Computed values

ωB97M-V without VV10//ωB97X-D3(BJ) run on gaseous Rh(MeCp), name: (methylcyclopentadienyl)rhodium (remark: not checked against measurements) finished: average static electronic dipole polarizability = 14.7 Å³
ωB97M-V without VV10//ωB97X-D3(BJ) run on gaseous NbFCl3, name: trichlorofluoroniobium (remark: not checked against measurements) finished: average static electronic dipole polarizability = 12.5 Å³
ωB97M-V without VV10//ωB97X-D3(BJ) run on gaseous Al(CF3)3, name: tris(trifluoromethyl)aluminium (remark: not checked against measurements) finished: average static electronic dipole polarizability = 10.4 Å³
ωB97M-V without VV10//ωB97X-D3(BJ) run on gaseous In(NHMe), name: (methylamido)indium (remark: not checked against measurements) finished: average static electronic dipole polarizability = 10.5 Å³
ωB97M-V without VV10//ωB97X-D3(BJ) run on gaseous SnH3Br, name: bromotrihydridotin (remark: not checked against measurements) finished: average static electronic dipole polarizability = 9.37 Å³
ωB97M-V without VV10//ωB97X-D3(BJ) run on gaseous Si(nPr)Cl, name: chloro(propyl)silicon (remark: not checked against measurements) finished: average static electronic dipole polarizability = 12.3 Å³
ωB97M-V without VV10//ωB97X-D3(BJ) run on gaseous ReBr5, name: rhenium pentabromide (remark: not checked against measurements) finished: average static electronic dipole polarizability = 23.9 Å³
ωB97M-V without VV10//ωB97X-D3(BJ) run on gaseous W(tBu)F5, name: (tert-butyl)pentafluorotungsten (remark: not checked against measurements) finished: average static electronic dipole polarizability = 14.6 Å³
ωB97M-V without VV10//ωB97X-D3(BJ) run on gaseous TaCl2(OMe), name: dichloro(methoxo)tantalum (remark: not checked against measurements; spin-contaminated) finished: average static electronic dipole polarizability = 14.2 Å³
ωB97M-V without VV10//ωB97X-D3(BJ) run on gaseous Al(SH), name: (sulfanyl)aluminium (remark: not checked against measurements) finished: average static electronic dipole polarizability = 9.55 Å³
ωB97M-V without VV10//ωB97X-D3(BJ) run on gaseous SiF2(OEt), name: ethoxodifluorosilicon (remark: not checked against measurements) finished: average static electronic dipole polarizability = 8.45 Å³
ωB97M-V without VV10//ωB97X-D3(BJ) run on gaseous Cu(CO), name: carbonylcopper (remark: not checked against measurements) finished: average static electronic dipole polarizability = 11.2 Å³